Q: What does HSE06, on the structure from r2SCAN+rVV10 give for Mo₁₆S₃₁ (R3m)?
A: The high-frequency dielectric constant (HSE06) is 11.95.

Task: estimate the TASK result for MoAs₂Te₂ (P3m1).
Answer: calculated TASK band gap indirectness (E_dir − E_g) 0.38 eV